DFT results

| crystal | space group | system | theory | remark | result | experiment |
|---|---|---|---|---|---|---|
| copper dialuminide (CuAl₂) | Fm3̄m, no. 225 | at the lattice parameters of PtAl₂ | EAM (force field) | without LO-TO splitting | highest Γ-point phonon frequency 237 cm^-1 | - |
| HfZrSnSiO₈ | Pmmm, no. 47 | - | GGA-PBEsol | - | heat of formation -2.71 eV/atom | - |
| CaTiO3 | P4mm | - | GW (G0W0@PBE) | - | theoretical minimum direct band gap 4.883 eV | CaTiO3 (orthorhombic perovskite, Pnma): smallest direct gap = 3.5 eV (Gamma-Gamma, approximate) |
| AuLaH4 | Cmmm | at 4.5 GPa | GGA-PBEsol | - | electronic DOS in a window of about ±0.2 eV centered on the Fermi energy 0.096 states/eV per atom | - |